Computed values

* Ga4Zr3O12 (C2/m): DFT (r2SCAN) E_f -2.8 eV per atom